First-principles data

DFT (PBEsol) predicts that AuCuRb2Se2 [#12] has an electron effective mass m* of 0.32 mₑ.

MACE-MPA-0 (machine-learned potential) predicts that AgCdLiSe3SiTe [#1] has a ΔHf of -0.54 eV/atom.

r2SCAN meta-GGA predicts that Au2Br6Ra [#71] (same cell size and shape as RaAu2Cl6) (remark: without LO-TO splitting) has a maximum zone-center phonon frequency (no LO-TO splitting) of 278 cm^-1.

r2SCAN meta-GGA gives wolframite-type NbO4Sc [#13] (ε_[001] = -2%, uniaxial) a cell volume per atom of 11.5 Å3/atom.

HLE16 predicts that Al2CaO6Sn [#146] (remark: doubtful) has a harmonic mean of the directional hole effective masses of 3.311 mₑ.

PET-OMat-S (machine-learned potential) predicts that Ir2Si [#225] has a cell volume per atom of 15.1 Å3/atom.

DFT (PBEsol) gives C4V3Zr [#221] (same cell size and shape as TaV3C4) a frequency of the lowest Γ-point optical mode (negative values denote imaginary frequencies) of 197.4 cm^-1.

DFT (PBEsol) gives C3Ru2Ti2 [#12] a cell volume per atom of 11.1 Å3/atom.

DFT (PBEsol) predicts that YIn2Ga2 [I4/mmm] has a ρλ along the c-axis of 24.33 10⁻¹⁶ Ω m².

SevenNet-l3i5 (machine-learned potential) gives CuHfInPd [#216] ((110) biaxial strain, ε = +4.5%) (remark: without LO-TO splitting) a maximum zone-center phonon frequency (no LO-TO splitting) of 180 cm^-1.

PET-OMat-S (machine-learned potential) predicts that CsErS2 [#166] ((0001) biaxial strain, ε = -2.4%) (remark: without LO-TO splitting) has a maximum zone-center phonon frequency (no LO-TO splitting) of 278 cm^-1.

HSE06 hybrid DFT gives Ni2As [P4/nmm] (on the lattice of Cu2As) a DOS near EF (about ±0.2 eV) of 0.671 states/eV per atom.

GFN1-xTB (tight binding) gives SnGe4Si [P3m1] a bulk elastic modulus of 67 GPa.

WC gives AsCu4Pd [#216] a ΔHf of 0.06 eV/atom.

r2SCAN meta-GGA gives Ba2NPSr [#123] a density of 4.599 g cm⁻³, a mean distance to the closest neighbouring atom of 2.833 Å, an a-axis length of 5.374 Å, a c-axis length of 5.091 Å and a mean distance d_avg of the 12 nearest atoms from the P site of 3.734 Å.

DFT-LDA predicts that HfPtCu4 [F-43m] has a DOS near EF (about ±0.2 eV) of 0.394 states/eV per atom.